Simulation summary

A neutral N atom on Si's site in clean Si(001)-2×1, with its top two layers of Ge (2.36 nm² cell) was studied in HSE06-D3(BJ)//r²SCAN+rVV10 (remark: r2SCAN+rVV10 missed its lab check; includes a rearrangement of the surface), where its segregation energy from the ninth atomic layer to the third atomic layer (under a dimer row) (negative if favourable) equals -0.93 eV, its segregation energy from the ninth atomic layer to the fourth atomic layer (between the dimer rows) (negative if favourable) equals -0.07 eV, its segregation energy from the ninth atomic layer to the fourth atomic layer (under a dimer row) (negative if favourable) equals -1.00 eV and its segregation energy from the ninth atomic layer to the sixth atomic layer (negative if favourable) equals -0.04 eV.